Formula; System; Method; Remark; Result
CH3 on the Al-terminated (110) surface of γ-TiAl bearing 7.3 Br atoms per nm²; surface cell area 1.37 nm²; RPBE//rev-vdW-DF2; "the same calculation in rev-vdW-DF2 missed its lab check on clean surfaces; the surface itself rearranges; an adsorbed state may be short-lived; the layer has a lower arrangement that the search missed; may include a further rebuilding of the surface"; adsorbate binding energy (negative = attractive) -1.68 eV
otherwise bare GaP(110) slab with adsorbed ethanethiol; non-dissociative adsorption, θ = 0.80 nm⁻²; HSE06-D3//r2SCAN+rVV10; the same calculation in r2SCAN+rVV10 missed its lab check; electronic adsorption energy ΔE_ads, exothermic negative -1.24 eV
WF6 adsorbed on a free monolayer of MoSe2; coverage 0.66 per nm², intact; RPBE-D3//r2SCAN+rVV10; not checked against measurements; electronic adsorption energy ΔE_ads, exothermic negative -0.35 eV
Mo(PhEt)2 adsorbed on Mo(321) precovered with 7.8 H per nm²; 1.67 nm² cell, PhEt: ethylbenzene; optB88-vdW//rev-vdW-DF2; "the same calculation in rev-vdW-DF2 missed its lab check on clean surfaces; an adsorbate's ring lies on the surface, and has nearly left its metal"; "adsorbate binding energy (negative = attractive) -4.64 eV; change in adsorption energy relative to the clean surface (positive = weaker binding) 0.89 eV"
Cl-precovered Ru(0001) (5.9 Cl per nm²) with adsorbed CH3; surface cell area 1.02 nm²; rev-vdW-DF2; this method missed its lab check on clean surfaces; "adsorbate binding energy (negative = attractive) -2.10 eV; change in adsorption energy relative to the clean surface (positive = weaker binding) 0.39 eV"
B2H6 adsorbate on the (110) face of chlorinated rutile TiO2, 2.6 terminal Cl/nm² and 2.6 bridging Cl/nm²; non-dissociative adsorption, θ = 0.87 nm⁻²; HSE06-D3//r2SCAN+rVV10; "not checked against measurements; depends on the slab's thickness; at best metastable, as a reacted form is lower in r2SCAN+rVV10"; electronic adsorption energy ΔE_ads, exothermic negative -0.73 eV
C2H6 adsorbed on an amorphous Al2O3 surface carrying 7.2 F per nm²; non-dissociative adsorption, θ = 0.90 nm⁻²; ωB97M-V//r2SCAN+rVV10; "not checked against measurements; one small patch, and a learned potential made the glass; the surface is metastable, as it has a lower form"; electronic adsorption energy ΔE_ads, exothermic negative -0.37 eV
BF3 adsorbed on the clean GaN(10-10) surface; non-dissociative adsorption, θ = 1.01 nm⁻²; rev-vdW-DF2//r2SCAN+rVV10; "not checked against measurements; partly dissociated, with a bond stretched by over 18%"; electronic adsorption energy ΔE_ads, exothermic negative -1.85 eV
RhCl(CO)2 on NH-precovered Rh(211) (7.5 NH/nm²); surface cell area 1.07 nm²; r2SCAN+rVV10//rev-vdW-DF2; "the same calculation in rev-vdW-DF2 missed its lab check on clean surfaces; the layer rearranges into a higher form than its reference, and a lower one may exist; an adsorbed state may be short-lived; the slab's lower magnetic state isn't used"; adsorbate binding energy (negative = attractive) -3.62 eV
atomic Cl adsorbed on Si-terminated PtSi(011) (axes b < a < c) precovered with 5.1 Cl per nm²; 1.58 nm² cell; r2SCAN+rVV10//rev-vdW-DF2; "the same calculation in rev-vdW-DF2 missed its lab check on clean surfaces; the surface itself rearranges; the layer rearranges into a higher form than its reference, and a lower one may exist"; "adsorbate binding energy (negative = attractive) -2.42 eV; change in adsorption energy relative to the clean surface (positive = weaker binding) 1.58 eV"
AlH(CH3)2* on Al/Ir-terminated IrAl(110) with Ir* preadsorbed at 15.6 nm⁻²; surface cell area 1.02 nm²; optB88-vdW//rev-vdW-DF2; "the same calculation in rev-vdW-DF2 missed its lab check on clean surfaces; a bond is so stretched that an adsorbate may be little more than its pieces; a pose with a barely broken bond is lower; an adsorbed state may be short-lived; it may split as it lands"; adsorbate binding energy (negative = attractive) -3.30 eV
CF2 adsorbed on hydroxylated m-ZrO2(001), 7.5 bridging OH nm⁻²; non-dissociative adsorption, θ = 0.93 nm⁻²; HSE06-D3//r2SCAN+rVV10; "not checked against measurements; at best metastable, as a reacted form is lower in r2SCAN+rVV10"; electronic adsorption energy ΔE_ads, exothermic negative -1.52 eV